DFT results

Ca6Zn5Sn (No. 71), neutral vacancy on the Zn sublattice (V_Zn) (site 2 of 3), 24-site supercell / r2SCAN meta-GGA / mean radial shift ⟨Δr⟩ of the defect's first neighbours (negative if inward) 0.009 Å / displacement d_max of the most displaced host atom 0.102 Å
TiMo2S5Se, two-dimensional (2D) nanosheet / HSE06 hybrid DFT (remark: doubtful) / E_vac − E_VBM 6.38 eV
ScHf3N2 (No. 164) / r²SCAN+D3(BJ) / D(E) averaged from about 0.4 eV below to about 0.4 eV above E_F 0.649 states/eV per atom
tiemannite (HgSe), Cr substituting for Hg (Cr_Hg), sublattice concentration 1/16 / r2SCAN meta-GGA / total magnetic moment per cell 3.926 μB / largest atomic spin magnetic moment 3.556 μB
Co2AlSi2 (No. 164), Tl substituting for Al (Tl_Al), sublattice concentration 1/6 / DFT-LDA (remark: doubtful: it includes the strain energy of another functional's geometry) / substitutional energy 3.62 eV
Ca2AgCu2 (100) surface (No. 15), 14.2 Å slab / GGA-PBEsol / D(E) averaged from about 0.2 eV below to about 0.2 eV above E_F 0.481 states/eV per atom
Cd6SSe5 (Cmmm) / HSE06 hybrid DFT (remark: doubtful: it includes the strain energy of another functional's geometry) / enthalpy of formation -0.62 eV per atom
Ti2Ag (I4/mmm), (100) surface, 5.8 Å film / DFT-LDA (remark: doubtful: it includes the strain energy of another functional's geometry) / surface energy σ 2.14 J/m2
Fe4Pt4Ni (No. 139) / r2SCAN meta-GGA / softest optical mode frequency at q = 0 (negative if unstable) 62.36 1/cm
La2W3O12 (C2/c) / GGA-PBEsol / enthalpy of formation -2.70 eV per atom; vs measured: formation enthalpy = -4540 kJ/mol, or -2.768 eV/atom
ordered Mg0.625Zn0.375O (No. 22), neutral vacancy on the O sublattice (V_O) (site 1 of 3), 32-site supercell / DFT-LDA / computed max. energy gap near E_F 2.113 eV / computed energy of the lowest unoccupied state relative to the highest occupied state 2.113 eV
ScTiNi (No. 62) / r2SCAN meta-GGA / D(E) averaged from about 0.4 eV below to about 0.4 eV above E_F 0.729 states/eV per atom